r2SCAN+rVV10 run on α-cristobalite SiO2(101) with 4.9 single silanols per nm², reaction O-GaCl2* + H2O → O-GaCl(OH)* + HCl (co-reactant's ligand exchange; following O-H* + GaCl3 → O-GaCl2* + HCl; the grafted Ga is bonded to one O and one OH of the surface), 1.63 nm² cell finished: Ga–O interatomic distance for the new bond in the product structure = 1.80 Å
r2SCAN+rVV10 run on hydroxylated β-Ga2O3(010), with 5.8 terminal OH and 5.8 bridging OH per nm², reaction O-H* + GaMe2(OiPr) → O-GaMe(OiPr)* + CH4 (first ligand exchange), 1.37 nm² cell (remark: a surface atom is also pulled from its site; other bonds change too) finished: interatomic distance of the newly created Ga-O bond in the reaction product = 2.14 Å
r2SCAN+rVV10 run on GaN(10-10) terminated by Ga–NH2 and N–H groups (one per surface Ga and N, respectively), reaction NH2* + HCOOH → O2CH* + NH3 (surface group's replacement), 0.99 nm² cell finished: Ga–O interatomic distance for the new bond in the product structure = 1.91 Å